Computed values

Sc<sub>4</sub>Pd<sub>2</sub>Ag (R-3m, rhombohedral), (0001) facet, 22.2 Å film
functional: r2SCAN+rVV10
density of states within about 0.2 eV of the Fermi energy: 0.830 states/eV per atom

AgBiF<sub>4</sub> (I4<sub>1</sub>md, tetragonal), (100) facet, 11.5 Å film
functional: HLE17
electron affinity (EA): 4.37 eV

Ir<sub>3</sub>Rh, (111)-oriented slab, about 9 Å thick, with Zr for the outermost Rh
functional: PBEsol
avg. NN distance r<sub>NN</sub>: 2.637 angstrom
thickness between the outermost atoms: 7.108 angstrom
substituent–host nearest-neighbor distance in the film: 2.714 angstrom

Mg2YAu2 (I4/mmm), Ga substituting for Au, 1 in 10
functional: HSE06
substitutional energy: 0.48 eV

In<sub>2</sub>Ga<sub>6</sub>As<sub>3</sub>Sb<sub>5</sub> (Fmm2, orthorhombic), neutral Sb<sub>i</sub> defect, 32-atom cell, from the pure elements
functional: LDA
remark: doubtful: it includes the strain energy of another functional's geometry
ΔE<sub>f</sub>: 2.51 eV

RhMoO<sub>5</sub> (Pmma, orthorhombic)
functional: PBEsol
density of states within about 0.4 eV of the Fermi energy: 0.357 states/eV per atom
near-E<sub>F</sub> spin polarization: 8.29 %
largest single-site spin moment (m<sub>max</sub>): 0.156 μ_B

Pb<sub>5</sub>S<sub>2</sub>Te<sub>3</sub> (C2/m, monoclinic), Bi<sub>Te</sub> defect (site 1 of 2), 1 in 9
functional: WC
remark: doubtful: it includes the strain energy of another functional's geometry
substitutional energy: 1.59 eV

CuS2 (R-3m), neutral S-on-Cu antisite, 24-atom cell
functional: r²SCAN
avg. 1NN radial relaxation around the defect (+ outward, − inward): 0.123 angstrom
largest displacement of a host atom: 0.131 angstrom

Mg<sub>3</sub>Y<sub>3</sub>Cu<sub>2</sub>Zn (P31m, trigonal), Pd<sub>Cu</sub> defect, 1 in 6
functional: PBEsol
density of states within about 0.4 eV of the Fermi energy: 0.768 states/eV per atom

Co<sub>2</sub>AgAl<sub>2</sub> (R3m, rhombohedral)
functional: r2SCAN+rVV10
remark: doubtful: the run may have ended in a false, metastable or unconverged electronic or spin state
density of states within about 0.4 eV of the Fermi energy: 0.592 states/eV per atom
near-E<sub>F</sub> spin polarization: -43.09 %

Janus SnSSe (P3m1, trigonal), two-dimensional crystal, 2 layers
functional: r2SCAN+D3(BJ)
remark: doubtful
ionization energy: 6.68 eV

AgHg<sub>2</sub>GaTe<sub>4</sub> (I-42m, tetragonal), Sb<sub>Te</sub> defect, 1 in 16
functional: WC
remark: doubtful: it includes the strain energy of another functional's geometry
substitutional energy: 0.81 eV

FeZn6 (Fm-3m), Ni substituting for Fe, 1 in 4
functional: WC
density of states within about 0.4 eV of the Fermi energy: 0.398 states/eV per atom
near-E<sub>F</sub> spin polarization: -6.59 %
cell spin magnetic moment: 3.697 μ_B
largest single-site spin moment (m<sub>max</sub>): 1.309 μ_B

Nb<sub>2</sub>WMo<sub>3</sub> (Cmmm, orthorhombic), (010) facet, 13.5 Å film
functional: HSE06
vacuum work function: 4.57 eV

LaAg4Zn (F-43m), Au substituting for Ag, 1 in 16
functional: BEEF-vdW
remark: doubtful: it includes the strain energy of another functional's geometry
substitutional energy: -0.51 eV

Co<sub>6</sub>CuAg (Pmm2, orthorhombic)
functional: r²SCAN
formation energy per atom: 0.20 eV/atom

Co<sub>2</sub>PdAl<sub>3</sub> (P4/mmm, tetragonal), (110) facet, 4.0 Å film
functional: HSE06
calculated band gap: 0.00 eV

CdNiF<sub>4</sub> (Cmmm, orthorhombic)
functional: r2SCAN+rVV10
electron effective mass m*: 0.48 m_e

SrAu<sub>2</sub>SnSe<sub>2</sub>S<sub>2</sub> (C2, monoclinic)
functional: HSE06
calculated band gap: 1.48 eV

Sc<sub>2</sub>PdCu<sub>2</sub> (I4/mmm, tetragonal)
functional: LDA
density of states within about 0.2 eV of the Fermi energy: 0.458 states/eV per atom

La<sub>2</sub>ScGe<sub>2</sub>, (100)-oriented slab, about 8 Å thick (on the ordered crystal's own axes)
functional: PBEsol
unit-cell edge length a: 4.518 angstrom
lattice constant b: 7.465 angstrom
avg. NN distance r<sub>NN</sub>: 2.826 angstrom
thickness between the outermost atoms: 6.342 angstrom

TaMoReSe<sub>6</sub> (Cm, monoclinic), two-dimensional crystal, 3 layers
functional: optB88-vdW
calculated band gap: 0.65 eV

Sc<sub>5</sub>GeTe<sub>4</sub> (I4/m, tetragonal), (110) facet, 12.9 Å film
functional: PBEsol
density of states within about 0.2 eV of the Fermi energy: 0.639 states/eV per atom

PdRhSe3 (R-3), (10-10) surface, 7.3 Å film
functional: optB88-vdW
remark: doubtful: it includes the strain energy of another functional's geometry
E<sub>surf</sub>: 0.84 J/m2